Simulation summary

- ordered Ba₀.₅Sr₀.₅Al₂ (Imm2): r2SCAN mean Bader basin volume (Ba) 27.9 Å³, mean Bader basin volume (Sr) 20.9 Å³, mean Bader basin volume (Al) 27.2 Å³
- Sr2ZnAs2 (Ibam): r2SCAN+SOC valence split off energy 0.27 eV, valence spin splitting 0.00 meV, valence spin splitting coefficient α 0.00 eV Å, conduction spin splitting 0.00 meV, conduction spin splitting coefficient α 0.00 eV Å
- K2NaHTe (P4/mmm): r2SCAN+rVV10 electron density of states mass 0.43 m_e, effective density of conduction states at 300 K 7.1e+18 per cm³, distance to the next conduction band 1.82 eV, hole mass 0.99 m_e, hole density of states mass 1.9 m_e, effective density of valence states at 300 K 6.7e+19 per cm³
- MgTaCo₂ (Fm3̄m): r2SCAN nearest neighbours (Mg–Co) 2.61 Å, nearest neighbours (Ta–Co) 2.61 Å